First-principles data

According to r2SCAN+rVV10, the reaction Ge-S + H2S → Ge-SH + H-S of one molecule with one Ge-S bond in amorphous GeS2 network (at the TS of a reactive Ge–S bond of 2.42 Å, one chosen for a low product, attacked Ge bound to 2 S, leaving S bound to 2 Ge, angle 89° to the bond) (remark: a learned potential made the glass; leaves out any barrier to the bond's final parting) has an imaginary frequency ν‡ with the rest of the glass network frozen of 596 cm-1, a distance of the departing sulfur atom from the attacked germanium atom of 2.69 angstrom, a r(Ge_attacked–S_molecule) of 2.41 angstrom, a separation of the migrating hydrogen from the molecule-derived sulfur of 1.72 angstrom and a r(leaving S···transferred H) of 1.56 angstrom.
According to ωB97M-V/C-PCM//B3LYP-D4, the aqueous cleavage of the Hf-N bond of Hf(NH2)3-NHHf(NH2)3 (a cluster model of a nitrogen-rich nitride of Hf) by OH⁻ (1 M etchant, +3 explicit H2O, hydrolytic cleavage) (remark: this method missed its lab check; the change with temperature is unreliable; the metal has fewer neighbors than in many solids, so may react far more easily than its film; the metal may hold too few waters; ωB97M-V's barriers on metals are below measured ones; forms with a further bridge, which can be much lower, were left out) has a lg(k/s⁻¹) per bond from Eyring theory at 80 °C and c(etchant) = 1 mol/L of -1.4.
At the HSE level, a Ge DB (Ge_2Si back-bonded) near SiO2/relaxed Si0.25Ge0.75(001) (0.5 Å into the Si0.25Ge0.75 from interface 2, total charge +1, reaction: Ge-H → bare Ge + H in a nearby bond) (remark: one path at one site in one model; the products have a lower arrangement; this method missed its lab check) shows a backward barrier of 0.68 eV.
According to transition-state theory on rev-vdW-DF2//r2SCAN+rVV10, the reaction N-H* + N-Mg(C5H5)* → (N)2Mg* + CpH (later ligand exchange; following N-H* + MgCp2 → N-Mg(C5H5)* + CpH; the grafted Mg is bonded to one N and two NH2 of the surface) on β-Si3N4(0001) surface with 6.0 NH2/nm² and 6.0 NH/nm² (simulation box cross-sectional area: 1.50 nm2) (remark: r2SCAN+rVV10 missed its lab check on barriers; the products lie above the transition state) has a log_10 of the elementary rate constant k in s⁻¹ for passage over the barrier at T = 100 °C of -4.5, a log_10 of the elementary rate constant k in s⁻¹ for passage over the barrier at T = 200 °C of -0.8, a log_10 of the elementary rate constant k in s⁻¹ for passage over the barrier at T = 300 °C of 1.6 and a log_10 of the elementary rate constant k in s⁻¹ for passage over the barrier at T = 400 °C of 3.3.
At the HSE06 on r2SCAN geometries level, a Zn atom (bonded to 3 O and 1 H; to 5 O without the defect; 1.76 Å from the defect) at an O vacancy holding one H (charge -1; as H on metal; the missing O was bonded to 1 In and 3 Zn; nearest metals Zn at 1.8 Å, Zn at 2.0 Å, Zn at 2.2 Å, In at 2.7 Å and Zn at 3.0 Å) in amorphous In-Zn oxide (In:Zn = 1:5) (remark: such values missed their lab check; a learned potential made the glass; it may ionize in a larger cell; metals trap two of the electrons, and in HSE06 such forms are almost never as stable as charge +1; includes a lasting rearrangement of the glass) shows a C_Q(⁶⁷Zn) of -28.5 MHz.
According to r2SCAN+rVV10//rev-vdW-DF2, the loss of one H atom from adsorbed CHCHCHCHCCH to the W(110) surface, leaving CHCCHCHCCH* and H* (remark: the same calculation in rev-vdW-DF2 missed its lab check) has an activation barrier relative to the adsorbed reactant of 0.48 eV.
At the rev-vdW-DF2 level, a P-stacked heterobilayer of GaSe-structured AlSe over ZrS2 with the AbC BccB stacking sequence (stacking listed bottom to top, anions in uppercase, layers strained to a common in-plane lattice constant) (remark: not checked against measurements) shows a dipole potential step (upper vacuum relative to lower vacuum) of 84.9 mV, an interlayer shear mode (SM) frequency for rigid layers of 13.4 cm-1 and an interlayer breathing frequency ωLB in the rigid-layer model of 34.7 cm-1.
At the r2SCAN+rVV10 level, vacancy-compensated La-doped Pca2₁ Hf0.5Zr0.5O2, La on 12.5% of cation sites and vacancies on 3.12% of O sites (in-plane lattice fixed to the polar phase's (111) plane at +2% biaxial strain, most stable orientation of this phase, one Hf14Zr14La4O62 special quasirandom structure) (remark: not checked against measurements; the best-oriented polar phase is strongly distorted) shows a calculated band gap (counting any defect levels) of 4.30 eV.
At the transition-state theory on RPBE with r2SCAN+rVV10's prefactor level, a single Mn atom adsorbed on the Ru(0001) surface at a biaxial tensile strain of 3% (remark: not checked against measurements) shows a single-path hopping rate in the most favorable direction at 25 °C of 1.4e+09 s⁻¹, a single-path hopping rate in the most favorable direction at 100 °C of 6.2e+09 s⁻¹, a single-path hopping rate in the most favorable direction at 250 °C of 3.4e+10 s⁻¹ and a single-path hopping rate in the most favorable direction at 400 °C of 8.9e+10 s⁻¹.
At the GGA-PBEsol level, Al-doped m-ZrO2 (P21/c, 12.5% cation substitution, charge-compensating vacancies at 3.12% of O sites, dopants sequentially filling neighboring cation planes normal to the polar-phase b axis) (fully relaxed Zr28Al4O62 supercell) (remark: not checked against measurements; the polar phase is strongly distorted; the monoclinic phase is strongly distorted) shows an energy relative to the polar orthorhombic Pca2_1 phase of -47.6 meV per formula unit.
According to r²SCAN, As on Ga's site near the interface of Al2O3 on As-terminated In0.5Ga0.5As(001) (5.4 Å into the In0.5Ga0.5As from interface 2, the lower As-terminated (001) face of In0.5Ga0.5As against Al2O3, at a site bonded to 4 As, Fermi level at the VBM of In0.5Ga0.5As, against grey As and α-Ga) (remark: one site in one model; not converged with the cell's size; not checked against measurements) has an E_f (q = -2) of 3.32 eV.
At the HISS level, H at an interstitial site next to O-site S in α-quartz silica (total spin moment of 1 μB in the 0 charge state and 0 μB in the -1 charge state, with a metastable structure in the -1 charge state) (remark: one charge is never the lowest (negative U); this method missed its lab check) shows an ε(0/1-) − Ev of 5.56 eV and an Ec − ε(0/1-) of 3.42 eV.